First-principles data

## rhenium arsenide Re$_3$As$_7$ [Im$\bar{3}$m]
r2SCAN results
free-carrier plasma frequency: 1.69 eV
root-mean-square Fermi velocity: 1.72 ×10⁵ m/s
electrical resistivity times electron MFP: 33.5 ×10⁻¹⁶ Ω m²

## Hf-Zr-Zn compound Hf$_2$ZrZn$_6$ [P6/mmm]
r2SCAN results
free-carrier plasma frequency: 4.43 eV
root-mean-square Fermi velocity: 4.53 ×10⁵ m/s
electrical resistivity times electron MFP: 12.0 ×10⁻¹⁶ Ω m²
min. plasma freq.: 4.34 eV
max. plasma freq.: 4.60 eV
electrical resistivity times electron mean free path (ρ·λ) for transport along the best axis: 10.6 ×10⁻¹⁶ Ω m²

## Y3Cu4Ge4 [Immm]
r2SCAN results
free-carrier plasma frequency: 3.60 eV
root-mean-square Fermi velocity: 4.78 ×10⁵ m/s
electrical resistivity times electron MFP: 19.5 ×10⁻¹⁶ Ω m²
min. plasma freq.: 2.86 eV
max. plasma freq.: 3.93 eV
electrical resistivity times electron mean free path (ρ·λ) for transport along the best axis: 16.7 ×10⁻¹⁶ Ω m²

## silver gold bromide Ag$_3$Au$_2$Br$_8$ [P$\bar{1}$]
r2SCAN+rVV10 results
free-carrier plasma frequency: 2.44 eV
root-mean-square Fermi velocity: 4.66 ×10⁵ m/s
electrical resistivity times electron MFP: 40.8 ×10⁻¹⁶ Ω m²
min. plasma freq.: 0.23 eV
max. plasma freq.: 4.09 eV
electrical resistivity times electron mean free path (ρ·λ) for transport along the best axis: 14.4 ×10⁻¹⁶ Ω m²